Computed values

When Ruddlesden-Popper SrLa2Al2O7 (I4/mmm) is calculated with r²SCAN, the mass density is 6.09 g/cc, the signed distance to the hull of all other phases (positive above) is 5 meV per atom and the cohesive energy of the solid is 6.57 eV per atom. When BiOsO4 (Cmcm) is calculated with r²SCAN, the E_form is -1.23 eV per atom. When lanthanum fluorocarbonate (P6̄2m) is calculated with r²SCAN, the net magnetic moment μ is 0.00 μB per atom. When the Au-Zn compound Au₃Zn (P4/mbm) is calculated with r²SCAN, the mass density is 16.27 g/cc, the signed distance to the hull of all other phases (positive above) is 24 meV per atom, the cohesive energy of the solid is 3.06 eV per atom and the DOS at EF is 0.27 per eV per atom. We ran HSE on alpha-lithium magnesium nitride (F4̄3m) and found that its average volume per atom is 10.1 Å^3/atom. When the strontium tantalum copper arsenide Sr₃TaCuAs₄ (C2) is calculated with GGA-PBE, the average volume per atom is 27.5 Å^3/atom. When MnTi2O4 (Fd-3m) is calculated with GGA-PBE, the net magnetization is 0.49 T, the abs(P(EF)) is 42 % and the energy of the lowest non-ferromagnetic order relative to the ferromagnetic state is 39 meV per magnetic atom. When CeZr2Si2H (P4/mmm) is calculated with GGA-PBE, the calculated energy gap is 0.00 eV. We ran r²SCAN on Gd2MgPd2 (P4/mbm) and found that its mass density is 8.07 g/cc, its signed distance to the hull of all other phases (positive above) is 3 meV per atom, its cohesive energy of the solid is 4.31 eV per atom and its DOS at EF is 0.67 per eV per atom. When the cesium lithium tantalum sulfide CsLi₂TaS₄ (Ama2) is calculated with GGA-PBE, the mass density is 3.13 g/cc, the signed distance to the hull of all other phases (positive above) is -26 meV per atom and the cohesive energy of the solid is 4.32 eV per atom. We ran r²SCAN on the beryllium thorium nitride BeThN (Cmcm) and found that its average volume per atom is 15.1 Å^3/atom. We ran r2SCAN+U on LiMn₂O₆As (P1̄) and found that its calculated energy gap is 1.71 eV. When Sc2NiAl (Fm-3m) is calculated with r²SCAN, the average volume per atom is 17.7 Å^3/atom. We ran r²SCAN on L12 Ir₃Hf and found that its net magnetic moment μ is 0.00 μB per atom. When the potassium iron protactinium oxide KFe₄Pa₃O₁₂ (Amm2) (element: K) is calculated with r2SCAN+U, the mean binding energy of potassium in the interstices is 1.15 eV per atom, the average K insertion potential vs. K metal is 1.15 V, the volumetric strain ΔV/V0 due to filling with K is 1.3 % and the energy of the K-filled structure relative to competing phases is 86 meV per atom. When TiTa2O6 (P42/mnm) is calculated with r²SCAN, the net magnetic moment μ is 0.00 μB per atom. When Ga₂Zn₃Te₂O₁₂ (P1) is calculated with r²SCAN, the E_form is -1.51 eV per atom. When thallium(I) orthovanadate (Ama2) is calculated with r²SCAN, the mass density is 7.84 g/cc, the signed distance to the hull of all other phases (positive above) is 22 meV per atom and the cohesive energy of the solid is 4.44 eV per atom. When KTaAs₂O₈ (R3̄) is calculated with r²SCAN, the modulus of rigidity is 19.3 GPa and the Young's modulus of elasticity is 42 GPa. When ReNF (P2₁/c) is calculated with GGA-PBE, the net magnetic moment μ is 0.00 μB per atom. We ran r2SCAN+U on the lithium nickel iron oxide Li₅Ni₂Fe₂O₁₀ (C2) and found that its E_form is -1.58 eV per atom. When the barium ruthenium chloride Ba₂RuCl₆ (Fm3̄m) is calculated with GGA-PBE, the net magnetic moment μ is 0.00 μB per atom. When the yttrium thorium iron antimonide YTh₂FeSb₆ (C2) is calculated with r²SCAN, the average volume per atom is 27.5 Å^3/atom. We ran r²SCAN on the radium barium zirconium oxide Ra₃Ba₂Zr₃O₁₁ (P4mm) and found that its net magnetic moment μ is 0.00 μB per atom.